Task: estimate the r²SCAN result for CaAl2ThO6 in Pmc21.
Answer: energy relative to competing phases 34 meV atom⁻¹

Q: What does r²SCAN give for Ag3Te2 in P4/nmm?
A: The energy relative to competing phases is 48 meV atom⁻¹.